compound  case  theory  closest zinc–oxygen distance, charge state +2 [angstrom]  off-center distance of the Zn dopant, charge state +2 [angstrom]  closest zinc–oxygen distance, charge state +1 [angstrom]  off-center distance of the Zn dopant, charge state +1 [angstrom]  closest zinc–oxygen distance, charge state 0 [angstrom]  off-center distance of the Zn dopant, charge state 0 [angstrom]
rhombohedral BaTiO3  Zn incorporated on the Ti sublattice (ZnTi)  HSE06  1.89  0.32  1.88  0.57  2.00  0.31